Calculated properties

AlPt₂Lu in Fm3̄m, same cell size and shape as ScPt₂Al by LDA (VWN) → calculated energy band gap 0.00 eV
SiGe₃ in I4̄2d by r2SCAN meta-GGA → ΔEf 0.01 eV per atom
Ru₂BaSbP in I4mm by PET-OMAD-S (machine-learned potential) → elastic modulus C44 38.64 GPa, Poisson's ratio (Hill) 0.273, polycrystalline longitudinal elastic wave velocity vl 4.114 km s⁻¹, isotropic aggregate VS 2.299 km s⁻¹, ΘD (elastic) 274.0 K
PbBiSn₂Ag₁₂ in I4/mmm by optB88-vdW → DOS near EF (about ±0.4 eV) 0.295 states/eV per atom
H₂Mn₂O₃ in P3̄m1 by RPA@r²SCAN (remark: not the ground state; doubtful: it includes the strain energy of another functional's geometry) → ΔEf -1.57 eV per atom
Ge6S5 in C2/m by DFT (PBEsol) → calculated energy band gap 0.00 eV
H4CrO2Cl2 in C2/m, spins up-up-down by PBE0 → net magnetic moment μ 0.15 Bohr magnetons per atom
Al₄CuTi₂ in R3̄m by SevenNet-0 (machine-learned potential) (remark: doubtful: it relaxed to a cell whose proportions differ from the given one's by over 8%; without LO-TO splitting) → highest-frequency Γ mode without LO–TO splitting 348 cm^-1
CaTeSe2 in P4mm by DFT (PBEsol) → elastic modulus C11 116.9 GPa, elastic modulus C12 55.05 GPa, elastic modulus C13 2.00 GPa, elastic modulus C33 78.53 GPa, elastic modulus C44 -2.95 GPa
C₃I₃P₃ in R3̄c, pressure: 3 GPa by DFT-LDA → electron effective mass m* 0.42 m_0
C₄H₄GaI₃N₂ in P1̄, +1.6% (001) biaxial strain, out-of-plane dimension fixed by DFT-LDA (remark: doubtful) → mh* (harmonic average over directions) 2.016 m_0
SnTiSe₄O₁₂ in P1̄ by HSE06 hybrid DFT → calculated energy band gap 4.11 eV
Ti₃ZrSi₂ in Fmm2 by DFT (PBEsol) → ΔEf -0.73 eV per atom
C₁₃H₉BrN₂O₂Se in P2₁/c by HSE06+D3 → electron effective mass m* 6.43 m_0
CoMnF6 in R-3 by HSE06 hybrid DFT → calculated min. direct gap 2.229 eV, largest atomic spin magnetic moment 2.918 μ_B
Cu₃Ag₄Ni in C2/m, same cell size and shape as Ag₄PtCu₃ by DFT (PBEsol) → DOS near EF (about ±0.2 eV) 0.337 states/eV per atom, largest atomic spin magnetic moment 0.000 μ_B